First-principles data

ZrSnTe$_4$ (space group Cmc2$_1$) by r²SCAN+rVV10 (remark: without LO-TO splitting) => highest phonon wavenumber at q = 0 (without LO–TO splitting) 224 cm^-1
GaGeSiP (space group R3m) by r2SCAN meta-GGA (remark: without LO-TO splitting) => highest phonon wavenumber at q = 0 (without LO–TO splitting) 469 cm^-1
zinc orthosilicate-I by r²SCAN+rVV10 (remark: without LO-TO splitting) => highest phonon wavenumber at q = 0 (without LO–TO splitting) 982 cm^-1
LiTbCr$_2$O$_8$ (space group P-4n2) by r2SCAN meta-GGA (remark: without LO-TO splitting) => highest phonon wavenumber at q = 0 (without LO–TO splitting) 1017 cm^-1
lithium thulium oxide (space group P2$_1$/c) by r2SCAN meta-GGA (remark: without LO-TO splitting) => highest phonon wavenumber at q = 0 (without LO–TO splitting) 668 cm^-1
NaDyTi2O6 (space group Pmc21) by r2SCAN meta-GGA (remark: without LO-TO splitting) => highest phonon wavenumber at q = 0 (without LO–TO splitting) 820 cm^-1
KNaNb2O6 (space group R3) by r²SCAN+rVV10 (remark: without LO-TO splitting) => highest phonon wavenumber at q = 0 (without LO–TO splitting) 926 cm^-1
silver tetracyanoborate (space group P-43m) by r2SCAN meta-GGA (remark: without LO-TO splitting) => highest phonon wavenumber at q = 0 (without LO–TO splitting) 2321 cm^-1
wolframite-type scandium orthotantalate by r2SCAN meta-GGA (remark: without LO-TO splitting) => highest phonon wavenumber at q = 0 (without LO–TO splitting) 831 cm^-1
Rb$_2$GeIBr$_3$ (space group Cm) by r2SCAN meta-GGA (remark: without LO-TO splitting) => highest phonon wavenumber at q = 0 (without LO–TO splitting) 135 cm^-1
CsTaB$_2$O$_6$ (space group P-62m) by r2SCAN meta-GGA (remark: without LO-TO splitting) => highest phonon wavenumber at q = 0 (without LO–TO splitting) 1584 cm^-1
Bi$_2$Sn$_2$Se$_5$ (space group C2/m) by r²SCAN+rVV10 (remark: without LO-TO splitting) => highest phonon wavenumber at q = 0 (without LO–TO splitting) 161 cm^-1
CsBe$_4$(BO$_3$)$_3$ (space group Pnma) by r2SCAN meta-GGA (remark: without LO-TO splitting) => highest phonon wavenumber at q = 0 (without LO–TO splitting) 1495 cm^-1
AgPbMgF$_5$ (space group P-1) by r2SCAN meta-GGA (remark: without LO-TO splitting) => highest phonon wavenumber at q = 0 (without LO–TO splitting) 540 cm^-1
NaNdO$_2$ (space group I4$_1$/amd) by r2SCAN meta-GGA (remark: without LO-TO splitting) => highest phonon wavenumber at q = 0 (without LO–TO splitting) 391 cm^-1
Li2CaSiO4 (space group I-42m) by r2SCAN meta-GGA (remark: without LO-TO splitting) => highest phonon wavenumber at q = 0 (without LO–TO splitting) 889 cm^-1